W→Al substitution (W in place of Al) at the Σ3 (111)[1-10] symmetric tilt GB in CsCl-structure RhAl, A = 0.61 nm² per solute
functional: r2SCAN
remark: not checked against measurements; the fracture surfaces are metastable
solute-induced change in the work of separation per solute atom in the Rice-Wang model, solute staying where cleavage leaves it (negative = embrittling): -0.95 eV
work of separation with solute minus that without, per area (solute not moved to another surface site after cleavage): -0.25 J/m²
ΔE_seg,surf vs substitutional site in bulk RhAl, as-cleaved solute position, negative if bound: -1.48 eV

Zr substituting for Ni at the Σ9 (221)[1-10] symmetric tilt grain boundary in CsCl-type NiAl, one solute atom per 0.74 nm²
functional: RPBE
remark: not checked against measurements; a lower, rearranged form isn't counted; the cut leaves faces that lie above the crystal's plain ones
Rice-Wang change in work of separation per solute atom, solute at its most stable site on either fracture surface (negative if embrittling): -1.17 eV

Cu in hcp Ru at the symmetric tilt grain boundary with boundary plane (11-24) and rotation axis [1-100], A = 0.65 nm² per solute
functional: r2SCAN
remark: only its sign was checked against measurements; the host has moments that may be an artifact
Rice-Wang change in work of separation per solute atom, solute at its most stable site on either fracture surface (negative if embrittling): -0.91 eV
change in work of separation per area, solute in the most favourable surface site on either side of the fracture: -0.23 J/m²

Si at a Sc site of the [1-10] Σ3 (112) symmetric tilt grain boundary in ordered L1_2 Al3Sc, A = 1.64 nm² per solute
functional: RPBE
remark: not checked against measurements; the cut leaves faces that lie above the crystal's plain ones
Rice-Wang change in work of separation per solute atom, solute at its most stable site on either fracture surface (negative if embrittling): -0.86 eV

N impurity in the Σ27 (115)/[1-10] symmetrical tilt grain boundary of fcc Cu, A = 1.00 nm² per solute
functional: RPBE
remark: only its sign in r2SCAN was checked against measurements
solute-induced change in the work of separation per solute atom in the Rice-Wang model, solute staying where cleavage leaves it (negative = embrittling): -0.24 eV

interstitial oxygen at the (111) twin boundary in NiSi (MnP structure type), A = 1.14 nm² per solute
functional: PBEsol
remark: not checked against measurements; the cut leaves faces that lie above the crystal's plain ones
solute-induced change in the work of separation per solute atom in the Rice-Wang model, solute staying where cleavage leaves it (negative = embrittling): -1.34 eV

Ru at the coincidence interface of Cu(111) with N-terminated WC-type TaN(0001), one solute atom per 0.66 nm², matched at 4:3 surface cells, rotated by 30°, TaN strained by -0.6% and -0.6%
functional: PBEsol
remark: the same calculation in r2SCAN missed its lab check; an idealized interface, with no sites tried inside the TaN; the fracture surfaces are metastable
Rice-Wang embrittlement energy per solute atom, signed negative for embrittlers and positive for cohesion enhancers, solute ending up on the Cu fracture surface: 0.47 eV

interstitial N at the coincidence interface of C54 TiSi2(001) with bcc Ta(110), one solute atom per 1.18 nm², matched at 6:15 surface cells, rotated by 10.7°, Ta strained by 1.6% and 0.2%, with a the shortest axis and c the longest
functional: RPBE
remark: the same calculation in r2SCAN missed its lab check; an idealized interface, with no sites tried inside the Ta; the conductor would break within itself first
effect of solute on work of separation, per solute atom, Rice-Wang (positive = cohesion-enhancing, negative = embrittling), TiSi2-side fracture surface carrying the solute: 0.62 eV